compound & symmetry & case & method & result & experiment \\
\hline
M-fergusonite lutetium niobate & - & - & r2SCAN & formation energy -3.43 eV atom⁻¹ & - \\
orthorhombic Cu2SiS3 & Imm2, orthorhombic & - & optB88-vdW & formation energy -0.56 eV atom⁻¹ & - \\
cadmium silicon phosphide chalcopyrite & - & - & HSE06 & calculated electronic band gap 2.03 eV & band gap = 2.2 eV \\
orthorhombic MoAlO4 & Cmmm, orthorhombic & in the unit cell of MoInO4 & r2SCAN & mean NN distance 2.030 Å; mean Al-site bond distance (CN = 6) 2.082 Å & - \\
orthorhombic ZrSi2C3 & Imm2, orthorhombic & uniaxially strained by -1.5% along [010] & PBEsol & wavenumber of the lowest-lying optical phonon at the Brillouin zone centre (negative if imaginary) 163.4 cm⁻¹ & - \\
monoclinic Y4ScInN6 & Pm, monoclinic & - & HSE06 & average distance d_avg from Sc to the 6 nearest atoms 2.335 Å; average distance d_avg from Y to the 6 nearest atoms 2.400 Å & - \\
trigonal BaCaCd2Ag2 & P-3m1, trigonal & - & r²SCAN+SOC & cell volume per atom 28.0 Å³/atom & - \\
cubic PdAlSb & F-43m, cubic & - & SevenNet-l3i5 (machine-learned potential) & isotropic aggregate V_P 3.875 km/s; v_t (polycrystal) 1.244 km/s; Debye temperature (elastic) 155.2 K & - \\
monoclinic Cd2HgSeTeS & C2, monoclinic & - & HSE06 & average distance d_avg from Te to the 4 nearest atoms 2.816 Å; average distance d_avg from S to the 4 nearest atoms 2.573 Å & - \\
In4Al2PSb5 & P3m1 & - & PET-OMAD-S (machine-learned potential) & wavenumber of the lowest-lying optical phonon at the Brillouin zone centre (negative if imaginary) 23.70 cm⁻¹ & - \\
orthorhombic AgPtCuAl & Pmmm, orthorhombic & - & rev-vdW-DF2 & cell volume per atom 14.5 Å³/atom & - \\
tetragonal YAg2Zn2 & I4/mmm, tetragonal & under biaxial strain of -2.4% in the (110) plane & HSE06 & cell volume per atom 19.2 Å³/atom & - \\